First-principles data

Formula & Symmetry & Method & Result \\
\hline
PdCdCs2Cl6 & I4/mmm & r²SCAN+rVV10 & energy above the convex hull 37 meV atom⁻¹; cohesive energy of the solid 3.13 eV per atom; ρ_calc 4.12 g/cm³ \\
N2H8VO8P2 & P4bm & r²SCAN+U+rVV10 & 3p orbital population per P atom (occupied states) 1.1; P 3p-band center vs. VBM (occupied states) -6.71 eV; 2p orbital population per O atom (occupied states) 5.0; O 2p-band center vs. VBM (occupied states) -4.24 eV \\
CrSnB2O6 & P-1 & r²SCAN+U & elastic tensor component C11 365 GPa; elastic tensor component C12 114 GPa; elastic tensor component C13 105 GPa; elastic tensor component C22 260 GPa; elastic tensor component C23 85.8 GPa; elastic tensor component C33 182 GPa \\
PdNiY2O6 & P21/c & r²SCAN+U & formation energy from the elements -2.47 eV per atom \\